Simulation summary

Compound; Case; Functional; Effective coordination number (ECN) of Ce; Mean interatomic distance from Ce to its bonded neighbors [Å]; Effective coordination number (ECN) of O; Mean interatomic distance from O to its bonded neighbors [Å]
antipolar o-Hf0.5Zr0.5O2 (Pbca) with 6.25% of cation sites occupied by Ge and 6.25% by Ce; unstressed, disorder represented by a single Hf14Zr14Ge2Ce2O64 quasirandom cell; r2SCAN+rVV10; 6.6; 2.262; 3.3; 2.128